Calculated properties

Within PBEsol, HfNb5C5 (Cm) is found to have a density of states within about 0.4 eV of the Fermi energy of 0.286 states/eV per atom. Within WC, EuBi3 (P4/mmm) (-1.5% biaxial strain in the (001) plane) is found to have a density of states within about 0.4 eV of the Fermi energy of 1.120 states/eV per atom and a largest on-site spin moment of 6.744 μB.